{"compound": "TlBrO3", "space_group": "R3m, rhombohedral", "method": "HSE06", "calculated band-gap energy [eV]": 4.8}
{"compound": "Cs2LiPS4", "space_group": "Imm2, orthorhombic", "method": "DD-r2SCANH with spin-orbit coupling", "calculated band-gap energy [eV]": 5.2}